Simulation summary

rhombohedral RaSrNH [R-3m, No. 166]
functional: r2SCAN+rVV10
theoretical density: 6.23 g/cc
ΔE vs. competing phases: 14 meV atom⁻¹
cohesive energy (E_coh): 3.35 eV/atom

rhombohedral KZn2O(BO3) [R3, No. 146]
functional: r²SCAN
theoretical density: 3.57 g/cc
cohesive energy (E_coh): 4.64 eV/atom

hexagonal WBeB [P63/mmc, No. 194]
functional: r²SCAN
theoretical density: 12.22 g/cc
cohesive energy (E_coh): 6.27 eV/atom
DOS(EF): 0.259 per eV per atom

hexagonal GaGeSe [P63mc, No. 186]
functional: r2SCAN+rVV10
theoretical density: 5.09 g/cc
ΔE vs. competing phases: 8 meV atom⁻¹
cohesive energy (E_coh): 3.71 eV/atom